DFT results

## Z phase (TaCrN)
r2SCAN results
formation enthalpy: -0.82 eV/atom

## Mo4RuAlN2 (space group P-6m2)
PBEsol results
bulk elastic modulus: 278 GPa

## Ga2AlP2As (space group P-3m1), at 3 GPa
HSE06 results
near-Fermi-level density of states (DOS, window half-width ≈ 0.2 eV): 0.274 states/eV per atom

## CsAg2F3 (space group Immm)
r²SCAN+SOC results
volume per atom: 19.0 Å³ per atom

## Sc3CoIn2 (space group P4/mmm)
BLYP results
remark: doubtful: the run may have ended in a false, metastable or unconverged electronic or spin state
spin polarization around the Fermi energy: -0.01 %
largest local magnetic moment (spin contribution): 0.749 μ_B

## TaTiZnGa (space group I-4m2)
HSE06 results
volume per atom: 15.7 Å³ per atom

## NiRu (space group P4/mmm), constrained to the NiPt lattice
r²SCAN+SOC results
net magnetization: 0.02 Bohr magnetons per atom

## ScInN2 (space group R3m), under biaxial strain of -1.5% in the (0001) plane
PBEsol results
volume per atom: 14.6 Å³ per atom

## La6As2SbBi3 (space group C2/m), under an applied pressure of 3 GPa
PBEsol results
near-Fermi-level density of states (DOS, window half-width ≈ 0.4 eV): 0.244 states/eV per atom

## CaPbTi2O6 (space group Pmm2)
HSE06 results
volume per atom: 13.1 Å³ per atom

## GeAs2Te4 (space group R-3m)
LMBJ results
calculated smallest direct gap: 0.427 eV

## Mn2W (space group C2/m)
PBEsol results
near-Fermi-level density of states (DOS, window half-width ≈ 0.2 eV): 1.109 states/eV per atom
spin polarization around the Fermi energy: 46.03 %
largest local magnetic moment (spin contribution): 1.796 μ_B